Calculated properties

Crystal  Symmetry  Theory  Magnetic moment [μB/atom]
Ru3BaGe2  P6/mmm, No. 191  DFT-r2SCAN  0.00
BaSnTe2  R-3m  DFT-r2SCAN  0.00
KPOF5  P-1, No. 2  r2SCAN+rVV10  0.00
BeNb5Si2  I4/mcm, No. 140  DFT-r2SCAN  0.00
NbSbO4  Pna2_1, No. 33  r2SCAN+rVV10  0.00
Ti3GeO  Cmcm, No. 63  DFT-r2SCAN  0.00
LiCrTe2O6  P3, No. 143  r2SCAN+U  0.00
ordered Mg0.625Zn0.375Se2  R-3, No. 148  DFT-r2SCAN  0.00